DFT results

β-Si3N4, V_N–V_Si complex, S = 1/2 center of charge 0 and roughly Cs symmetry, on the N site coordinated by 3 Si at 1.73 Å on average by r2SCAN on HSE06 geometries → sum of N atomic spin populations 0.99 electrons, sum of Si atomic spin populations 0.01 electrons